Calculated properties

Formula, Case, Method, Remark, Vacancy exchange barrier with a neighboring Pd vacancy [eV]
Zr_Pd in a-Pd₈₀Si₂₀, "mean across local environments, one per site", PBEsol on r2SCAN geometries, not checked against measurements; a learned potential made the glass; some hops end in hardly any well; sites were chosen for an easy hop of the host's atom, 0.40